[DFT-HSE06] tetragonal NbTe4 (space group P4/mcc), r²SCAN geometry (remark: without dispersion, so weakly bound layers or chains may lie too far apart): average Fermi velocity = 5.78 ×10⁵ m/s
[harmonic transition-state theory on r2SCAN+rVV10//rev-vdW-DF2] reaction of adsorbed ScCp2Cl with adsorbed AlCl3 to give adsorbed ScCp2 and adsorbed AlCl4 on the Al/Sc-terminated (111) surface of Al3Sc (remark: the same calculation in rev-vdW-DF2 missed its lab check on barriers; further bonds break past the saddle): log10 of the site-normalized forward rate constant in s⁻¹ at unit coverages, 200 °C = 5.6, log10 of the site-normalized forward rate constant in s⁻¹ at unit coverages, 300 °C = 6.9, log10 of the site-normalized forward rate constant in s⁻¹ at unit coverages, 400 °C = 7.8, log10 of the reverse reaction rate per site in s⁻¹ at unit coverages and 300 °C = 13.1